Simulation summary

rev-vdW-DF2 gives CH2C(O)CHC(C)O* dissociation into CH2C(CH)O* and CCO* on Ru(10-11) a length of the breaking C-C bond at the TS of 2.11 Å, a rigid-slab imaginary frequency at the first-order saddle point, given as a positive number of 491 cm-1, a total net Bader charge of the adsorbed species in the TS geometry of -1.41 e and a zero-point energy correction to the forward activation energy of -0.10 eV.